Simulation summary

Crystal  Symmetry  System  Theory  Remark  Highest-frequency Γ mode without LO–TO splitting [cm-1]
rhombohedral RaPdCl$_{6}$  R$\bar{3}$m  -  DFT (PBEsol)  without LO-TO splitting  319
triclinic Al$_{2}$Si$_{4}$Se$_{11}$  P$\bar{1}$  -  SevenNet-l3i5+D3(BJ) (machine-learned potential)  without LO-TO splitting  468
orthorhombic AlNbO$_{4}$  P2$_{1}$2$_{1}$2  (100)-plane biaxial strain: +0.5%  DFT (PBEsol)  without LO-TO splitting  816
tetragonal PdAuIn$_{4}$  P4/mmm  -  hybrid DFT (HSE06)  without LO-TO splitting  161